| compound | space group | system | functional | remark | result |
|---|---|---|---|---|---|
| a bilayer of ZrSSe (S-Zr-Se from the bottom) on ZrS2 in AbC BcA stacking | - | sites lettered from the bottom, anions in capitals, strained to a common lattice | DFT (LDA) | not checked against measurements | ΔE relative to AbC AbC stacking 39.76 meV per unit cell; spacing of the atomic planes bounding the van der Waals gap 2.955 Å; change in electrostatic potential from the bottom vacuum to the top vacuum -47.0 mV; wavenumber of the rigid-layer shear mode 7.8 cm-1; interlayer breathing mode frequency in the rigid-layer approximation 36.4 cm-1 |
| amorphous In-Zn oxide (In:Zn = 1:3) | - | O atom (bonded to 1 In and 3 Zn; 3.14 Å from the defect) at an O vacancy holding one H (charge -1; as H on metal; the missing O was bonded to 1 In and 3 Zn; nearest metals In at 1.7 Å, Zn at 1.9 Å, Zn at 2.0 Å, Zn at 2.2 Å and Zn at 3.1 Å) | HSE06 on r2SCAN geometries | such values missed their lab check; a learned potential made the glass; it may ionize in a larger cell; metals trap two of the electrons, and in HSE06 such forms are almost never as stable as charge +1 | ¹⁷O C_Q -2.67 MHz |
| zinc-blende ZnS(110) with a monolayer of H₂S (one per top-layer Zn) that is one-third dissociated to SH and H | - | surface S atom (bonded to 2 H; donating 2 H bonds to S; 1.9 Å above the adsorbate-free surface's top heavy atom) beside reacted EtSH (bonded to the surface, from which H2S came loose), coverage 0.82 per nm² | r2SCAN ΔSCF on r2SCAN+rVV10 geometries | its lab check passed, but had no case like this; the surface is metastable, as it has a lower form; other products may be lower | binding energy E_b of the sulfur 2p3/2 level with respect to the vacuum level of the surface without adsorbates (calibrated to one measured line) 168.15 eV; S 2p3/2 binding energy shift relative to the substrate peak 1.78 eV; initial-state S 2p3/2 chemical shift referenced to the substrate signal 0.25 eV; ΔBE_final(S 2p3/2) vs. substrate peak 1.53 eV |
| F-covered SiO₂(0001) (α-quartz, 9.7 F/nm²) | - | etch step (*O)SiF3 + HF(g) + NH3(g) → *OH + NH3(g) + SiF4(g) (HF breaking the last Si-O back bond, with NH3 as the proton's relay; once the site has reacted with 1 HF), 1.44 nm² cell | rev-vdW-DF2//r2SCAN+rVV10 | not checked against measurements | coadsorption energy E_coads of both reactant molecules (negative = bound) -0.84 eV; reaction energy ΔE_r (free reactants → free products) -0.19 eV; reaction energy from separated reactants to adsorbed products -1.30 eV; energy change on desorption of both gaseous product molecules 1.11 eV |
| interstitially incorporated Au in amorphous Ni₆₀Nb₄₀ | - | relaxed from the largest voids, mean over sites | DFT-r2SCAN | a learned potential made the glass | Bader partial charge of gold at rest, not at the saddle point -1.07 e; Bader volume of Au at its equilibrium site 18.9 Å^3; local moment on the Au atom at its resting site 0 Bohr magnetons; minimum interatomic distance to Au at its resting site 2.48 Å |
| amorphous Ga-Zn oxide (Ga:Zn = 2:1) | - | Zn atom (bonded to 4 O; to 3 O without the defect; 3.12 Å from the defect) at interstitial H (charge -1; as a hydroxyl; nearest metals Ga at 2.4 Å, Zn at 2.6 Å, Zn at 2.7 Å, Zn at 3.1 Å and Ga at 3.2 Å) | DFT-r2SCAN | such values missed their lab check; a learned potential made the glass; metals trap two of the electrons; the sign means little, as η is near 1 | ⁶⁷Zn quadrupolar coupling constant C_Q 24.2 MHz; EFG asymmetry parameter η 0.90 |
| cubic gallium phosphide | F4̄3m | knocked-on phosphorus atom, bonded to 4 Ga, 144-atom cell at 0 K, kicked about 3° off [110], 33° from pointing at a bonded neighbour, on a line that passes 0.2 Å from the P atom 3.9 Å ahead | r2SCAN molecular dynamics | - | maximum PKA displacement at a recoil energy of 6.91 eV 1.60 Å; maximum PKA displacement at a recoil energy of 8.29 eV 1.87 Å; maximum PKA displacement at a recoil energy of 9.95 eV 2.11 Å; maximum PKA displacement at a recoil energy of 11.9 eV 2.35 Å; maximum PKA displacement at a recoil energy of 14.3 eV 2.76 Å; maximum PKA displacement at a recoil energy of 15.7 eV 3.87 Å |
| 4H-SiC | P63mc | interstitial P, in the growth that favours it most, with chemical potentials relative to the elements of 0 eV for P | r2SCAN with HSE06 band edges | a lower state may be missing; an unsure finite-size correction; not checked against measurements | defect formation energy at the valence band maximum (q = +4) 5.06 eV |
| HZO | Pc | H–La defect pair (Hᵢ–La_Hf), polar orthorhombic phase, Hf and Zr in alternate (001) planes, charge -1, spin 1/2, about C1 symmetry, nucleus: Zr with 7 O at 2.07 to 2.30 Å, with the most spin | DFT-HSE06 | this charge is never the stable one | Voronoi spin population of the atom 0.315 electrons; s-projected spin magnetization within the atom's PAW sphere 0.029 electrons; N_p↑ − N_p↓ in the atom's PAW sphere 0.004 electrons; d-orbital spin population in the atom's PAW sphere 0.235 electrons; atomic f spin population ρ_f (PAW sphere) 0.001 electrons |
| As at the Ga site near the cation-terminated In₀.₅Ga₀.₅As(001) interface with Al₂O₃ on top | - | 3.1 Å into the In0.5Ga0.5As from interface 1, the upper cation-terminated (001) face of In0.5Ga0.5As against Al2O3 | DFT-HSE06 | one site in one model; the defect moves or rebonds away from this site; this method missed its lab check | (+1/0) charge transition level above the VBM of In₀.₅Ga₀.₅As 0.43 eV |
| Ru(0001)/a-SiO₂/Ru(0001) stack with 1.1 extra O atoms per nm² | - | O atom (bonded to 1 Si at 1.61 Å and 1 Ru at 2.04 Å with an angle of 146°; 2.1 Å from the defect's centre; 2.0 Å into the amorphous SiO2 from the electrode's outer plane) at an O vacancy (3.8 Å into the amorphous SiO2 from the electrode's outer plane) in a stack | LAK ΔSCF on r2SCAN geometries | atoms' shifts narrowly missed their lab check; one small model of the interface | change in the same atom's O 1s binding energy on introducing the defect -0.67 eV |
| amorphous In-Zn oxide (In:Zn = 1:2) | - | H atom (of a hydroxyl; nearest O at 0.968 and 1.97 Å; its O has Zn at 2.07 Å (which has 5 O), Zn at 2.13 Å (4 O), In at 2.36 Å (6 O)) at interstitial H (charge +1; as a hydroxyl; nearest metals Zn at 2.5 Å, Zn at 2.5 Å, Zn at 2.7 Å, Zn at 2.7 Å and In at 2.8 Å) | LAK on r2SCAN geometries | such values missed their lab check, which had only other elements; a learned potential made the glass | ²H NMR quadrupolar coupling parameter C_Q 0.289 MHz; EFG asymmetry parameter η 0.05 |
| gaseous NHF2 | - | name: difluoroamine | G0W0@ωB97X-D3(BJ)//ωB97X-D3(BJ) | - | ionization energy of occupied level 1, counted from the highest, degenerate levels grouped 12.4 eV; ionization energy of occupied level 2, counted from the highest, degenerate levels grouped 15.6 eV; ionization energy of occupied level 3, counted from the highest, degenerate levels grouped 15.9 eV; ionization energy of occupied level 4, counted from the highest, degenerate levels grouped 16.3 eV; ionization energy of occupied level 5, counted from the highest, degenerate levels grouped 18.4 eV; ionization energy of occupied level 6, counted from the highest, degenerate levels grouped 19.8 eV |
| InGaZnO4 (R3m) with V on 11.1% of the Zn sites (1.4×10²¹ cm⁻³) | - | crystal with Ga and Zn in separate layers, periodic array of neutral dopants, at the undoped r2SCAN lattice, no spin-orbit coupling | HSE06 on r2SCAN geometries | not checked against measurements | rms electron–impurity matrix element times supercell volume at momentum transfer 0.73 Å⁻¹, 1.51 eV from the band edge 18 eV Å³ |
| W(001)/o-Hf₀.₅Zr₀.₅O₂/W(001) capacitor with an excess of 6.0 O/nm² | - | W atom (bonded to 1 H at 1.86 Å and 10 W at 2.69 to 3.28 Å; bonded to the added H; 3.1 Å into the electrode from the electrode's outer plane that the polarization points towards) at interstitial H (3.1 Å into the electrode from the electrode's outer plane that the polarization points away from) in a stack | LAK ΔSCF on r2SCAN geometries | atoms' shifts narrowly missed their lab check; one small model of the interface; the stack has a lower, rebuilt form | W 4f7/2 CEBE (zero at E_F, scale calibrated to one measured line) 31.19 eV; ΔE_B(W 4f) relative to the electrode-interior average without the defect 0.15 eV |
| amorphous ternary oxide containing indium and gallium in a mole ratio of 1 to 1 | - | O atom (neighbours Ga at 2.01 Å (which has 4 O), In at 2.17 Å (5 O), In at 2.19 Å (6 O), In at 2.22 Å (5 O); 1.63 Å from the defect) at an O vacancy (charge +2; the missing O was bonded to 4 In; nearest metals In at 2.1 Å, In at 2.2 Å, In at 2.2 Å, In at 2.2 Å and Ga at 3.4 Å), 1 eV broadening, energy scale calibrated to ZnO's measured peak | r2SCAN with a full core hole | not checked against measurements; a learned potential made the glass | X-ray absorption cross-section σ at O K-edge peak 1 of 4 1.25 Mb; absolute height of the 2nd of 4 peaks in the oxygen K-edge absorption spectrum 0.84 Mb; O K-edge XANES peak cross-section (peak 3 of 4) 0.51 Mb; absolute height of the 4th of 4 oxygen K-edge XAS peaks 0.37 Mb |
| H_i near the Al₂O₃/InP(001) interface with In termination | - | 9.1 Å into the InP from interface 1, the upper cation-terminated (001) face of InP against Al2O3, bonded to 1 P at charge +1, bonded to 1 In at charge -1 | DFT-r2SCAN | one site in one model; its depth differs with its charge; the same calculation in HSE06 missed its lab check | (+1/-1) charge transition level above the VBM of InP 0.99 eV |
| interstitial H in amorphous In-Ga-Zn oxide (In:Ga:Zn = 2:1:1) | - | 171-atom sample no. 3 | HSE06 + transition-state theory with r2SCAN prefactors | a learned potential made the glass; the activation energy is too high, to judge by measurements | lg(D / cm² s⁻¹) at 100 °C for q = +1 -17.8; lg(D / cm² s⁻¹) at 200 °C for q = +1 -14.1; lg(D / cm² s⁻¹) at 300 °C for q = +1 -11.8; lg(D / cm² s⁻¹) at 400 °C for q = +1 -10.2 |
| amorphous In-Zn oxide (In:Zn = 1:5) | - | Zn atom (bonded to 4 O; 3.68 Å from the defect) at interstitial H (charge -1; as a hydroxyl; nearest metals Zn at 2.3 Å, Zn at 2.3 Å, Zn at 2.5 Å, Zn at 2.5 Å and In at 2.6 Å) | DFT-r2SCAN | not checked against measurements; a learned potential made the glass; it may ionize in a larger cell; metals trap two of the electrons, and in HSE06 such forms are almost never as stable as charge +1; without the cell's charged background, about 0.2 eV higher per unit of positive charge; with the core hole its sign may differ | initial-state contribution to the Zn 1s binding energy shift from the average over Zn atoms in the defect-free film 0.17 eV; change in the atom's initial-state Zn 1s binding energy on introducing the defect -0.11 eV |
| interstitial-type Si defect near the boundary of a SiO₂ layer on Si₃N₄ | - | 6.6 Å into the amorphous Si3N4 from interface 2, bonded to 4 N at charge +4, bonded to 1 H + 2 N + 1 Si at charge -2 | TASK | one site in one model; includes a wider rearrangement of the stack; its rebonding leaves an atom further out short of a bond; the defect moves or rebonds away from this site; not converged with the cell's size; its depth differs with its charge; the same calculation in HSE06 missed its lab check | effective correlation energy U (negative for negative-U behavior), charge state 0 1.44 eV |
| B diffusion into the Co/Si-terminated CoSi₂(110) surface | - | 1.2 B atoms/nm², from its most stable site up to 2.15 Å deep to that 2.15 to 4.3 Å deep | RPBE + harmonic transition-state theory on rescaled rev-vdW-DF2 geometries and vibrations | not checked against measurements; a host atom moved far off its site; a lower route may have been missed; the saddle leads to a state with a displaced host atom | common logarithm of the first-order rate constant (s⁻¹) at 200 °C -3.2; common logarithm of the first-order rate constant (s⁻¹) at 300 °C -0.4; common logarithm of the first-order rate constant (s⁻¹) at 400 °C 1.6 |
| an extra Cl atom in amorphous Ta50N32O18 | - | in one cell, at the most stable site, with nearby atoms Ta 2.47, Ta 2.55, Ta 2.75, Ta 2.77 Å away, without zero-point energy | DFT-r2SCAN | not checked against measurements; a cell of the glass isn't fully settled; a most stable site has a host atom moved to another place, and a lower one may have been missed; a learned potential made the glass | energy of solution per solute atom at the most favorable site with respect to gas-phase Cl₂ -1.68 eV |
| amorphous In-Ga-Zn oxide (In:Ga:Zn = 2:1:2) | - | O atom (bonded to 2 Ga and 1 Zn; 1.61 Å from the defect) at interstitial H (charge +1; as a hydroxyl; nearest metals Zn at 2.4 Å, Zn at 2.4 Å, In at 2.5 Å, In at 2.6 Å and Ga at 2.7 Å) | DFT-r2SCAN | such values missed their lab check; a learned potential made the glass | ¹⁷O C_Q 4.96 MHz; EFG asymmetry parameter η 0.58 |
| Ti-O bond scission of TiF₃-OSi(OH)₃ by water in aqueous solution, as a cluster model of Ti silicate | - | 3 further explicit waters, in pure water, hydrolysis | ωB97M-V/SMD//B3LYP-D4 | this method missed its lab check; includes the metal's uptake of water; the metal may hold too few waters; forms with a further bridge, which can be much lower, were left out | Gibbs free energy of the reactant complex relative to the separated reactants at 25 °C -47.6 kJ/mol; free energy of the product complex with respect to the isolated reactants at 25 °C -28.0 kJ/mol |
| gaseous La(SiH3)3 | - | name: tris(silyl)lanthanum | G0W0@ωB97X-D3(BJ)//ωB97X-D3(BJ) | not checked against measurements | ionization energy of occupied level 1, counted from the highest, degenerate levels grouped 8.3 eV; ionization energy of occupied level 2, counted from the highest, degenerate levels grouped 8.5 eV; ionization energy of occupied level 3, counted from the highest, degenerate levels grouped 8.9 eV; ionization energy of occupied level 4, counted from the highest, degenerate levels grouped 11.8 eV; ionization energy of occupied level 5, counted from the highest, degenerate levels grouped 12.3 eV; ionization energy of occupied level 6, counted from the highest, degenerate levels grouped 12.7 eV |
| cubic S3 Se1 Zn4 | P4̄3m | Ru dopant on a Zn site, an ordered alloy | DFT-r2SCAN | the spin is unsure | N_unpaired (q = +2) 0.0; N_unpaired (q = +1) 1; N_unpaired (q = -1) 3; μ_Ru in the PAW sphere at defect charge state q = +1 0.68 Bohr magnetons; μ_Ru in the PAW sphere at defect charge state q = -1 2.23 Bohr magnetons |
| ferroelectric LiNbO3 | R3c | Sr on Nb's site, with the pure elements as reservoirs | DFT-HSE06 | a hybrid suits this metal reservoir poorly; not checked against measurements | defect formation energy at mid-gap 5.41 eV; preferred defect charge q with the electron chemical potential at mid-gap -3 e; defect formation energy at the valence band maximum (q = +3) 2.33 eV; defect formation energy at the valence band maximum (q = +1) 5.40 eV; defect formation energy at the valence band maximum (q = -1) 9.02 eV; defect formation energy at the valence band maximum (q = -3) 13.10 eV |
| amorphous form of ZrF₄ | - | reaction Zr(PMe3)* + 4 F* → Zr vacancy + ZrF4(PMe3)(g) at a top Zr atom (originally bonded to 6 F), 1.39 nm² cell | RPBE//r2SCAN+rVV10 | not checked against measurements; one site of one small amorphous model | desorption energy of the volatile etch product 1.25 eV |
| isolated Pd adatom at a close-packed step of the Pd(100) surface | - | - | transition-state theory on RPBE with PBEsol's prefactor | the same calculation in r2SCAN+rVV10 missed its lab check on barriers; the slab's magnetism may be an artefact; the prefactor is assumed, and may be tenfold off | push-out rate per path for descending the step at 25 °C 0.10 s⁻¹; push-out rate per path for descending the step at 100 °C 50 s⁻¹; push-out rate per path for descending the step at 250 °C 61000 s⁻¹; push-out rate per path for descending the step at 400 °C 3.1e+06 s⁻¹ |
| ZrO₂:(Y,W) in the polar Pca2₁ phase, on 12.5% and 6.25% of cation sites respectively | - | stress-free, one quasi-random Zr26Y4W2O64 cell, uniform polarization reversal through the tetragonal structure | HSE06 on r2SCAN+rVV10 geometries | not checked against measurements; the path passes a structure below both polar states; the tetragonal structure is distorted | energy barrier to polarisation reversal, ΔE_b 11.7 meV per formula unit |
| β-Si3N4(0001) with 6.0 NH2 and 6.0 NH per nm² | - | etch step (*N)2(*NH)Si(NH2) + HF(g) + HF(g) → (*N)2(*NH)SiF + HF(g) + NH3(g) (HF replacing NH2, with a second HF as the proton's relay), 1.50 nm² cell | rev-vdW-DF2//r2SCAN+rVV10 | not checked against measurements; a proton is already shared or passed in the adsorbed state | coadsorption energy of the two molecules before reaction (negative = bound) -1.58 eV |
| wurtzite zinc oxide | - | Pt dopant on a Zn site, net spin 1 μB at charge +1 and 0 μB at charge 0 | DFT-r2SCAN | the spin is unsure; from an extrapolated curve; such barriers missed their lab check, and real ones can be far lower | classical hole capture barrier at charge 0 from the configuration coordinate diagram 0.01 eV |